{"formula": "Si₀.₅Ge₀.₅(100) 2×1 with a single H bonded to each dimer atom", "case": "etch step (*Ge)(*Si)SiF2 + HF(g) + H2O(g) → (*Si)SiF3 + *GeH + H2O(g) (HF breaking the Si-Ge back bond, with H2O as the proton's relay; once the site has reacted with 1 HF), at a site where one Si atom starts bonded to F at 1.60, F at 1.60, Si at 2.35, Ge at 2.38 Å, 1.22 nm² cell", "xc": "ωB97M-V//r2SCAN+rVV10", "remark": "r2SCAN+rVV10 missed its lab check on barriers; a lower path may exist; one random arrangement of the alloy", "intrinsic activation energy (relative to the adsorbed reactant) [eV]": 1.31, "ΔETS (relative to the separated reactants) [eV]": 0.53, "energy barrier of the back reaction from the adsorbed products [eV]": 1.71}
{"formula": "amorphous HfO₂ film surface with an areal OH density of 6.7/nm²", "case": "reaction O-H* + B2H6 → O-B2H5* + H2, 1.19 nm² cell", "xc": "optB88-vdW//r2SCAN+rVV10", "remark": "r2SCAN+rVV10 missed its lab check on barriers; a lower path may exist; one patch of a glass that a learned potential made; other bonds change too", "Ea from the adsorbed state [eV]": 0.84, "saddle-point energy relative to the isolated reactants [eV]": 0.23, "highest barrier measured from an on-path minimum [eV]": 1.09}
{"formula": "Ge(100)-(2×1):Br with one Br per dimer atom", "case": "etch step (*Ge)2GeBr2 + HF(g) → (*Ge)GeBr2F + *GeH (HF breaking the Ge-Ge back bond; once the site has reacted with 1 Br2), 1.28 nm² cell", "xc": "HSE06-D3(BJ)//r2SCAN+rVV10", "remark": "r2SCAN+rVV10 missed its lab check on barriers; a barrierless path may exist; a higher saddle may lie on the way; includes the strain of a crowded layer; other bonds change too; the saddle covers only a later part of the step", "energy barrier from the adsorbed reactants to the transition state [eV]": 1.11, "ΔETS vs. isolated reactants [eV]": 0.97, "overall reaction barrier, taken as the greatest climb from any state to one after it [eV]": 1.11}
{"formula": "H-terminated Si(100)-(2×1), one H per dimer atom", "case": "etch step (*Si)SiF3 → *SiF + SiF2(g) (SiF2 leaving; once the site has reacted with 2 HF), 1.18 nm² cell", "xc": "RPBE//r2SCAN+rVV10", "remark": "r2SCAN+rVV10 missed its lab check on barriers", "energy barrier [eV]": 1.93, "energy barrier of the back reaction from the adsorbed products [eV]": 0.51, "overall energy barrier, desorption included (largest energy rise from any state to any later state) [eV]": 1.93}